{"compound": "epsilon-FeSi-type NiSi (001)", "system": "d_slab = 11.2 Å", "method": "LDA", "DOS near EF (about ±0.2 eV) [states/eV per atom]": 0.342}
{"compound": "Pd2InSb", "space_group": "Pmn2_1", "method": "PBE", "DOS near EF (about ±0.2 eV) [states/eV per atom]": 0.271}
{"compound": "IrPt", "space_group": "C2/m", "method": "PBE", "DOS near EF (about ±0.2 eV) [states/eV per atom]": 1.306, "Fermi-surface average of vF [10⁵ m/s]": 3.838}
{"compound": "Cu4Zn (110)", "space_group": "I4/m", "system": "d_slab = 4.1 Å", "method": "PBEsol", "DOS near EF (about ±0.2 eV) [states/eV per atom]": 0.326}